DFT results

With PET-OMat-S (machine-learned potential), we obtain for the (100) surface of TiCoNiZn (I-4m2) (7.7 Å film) a surface formation energy of 1.99 J m-2.

Calculations on the Ru3W(100) surface (I4/mmm) (7.6 Å thick film) with AM05 (remark: doubtful: it includes the strain energy of another functional's geometry) yield a surface formation energy of 3.57 J m-2.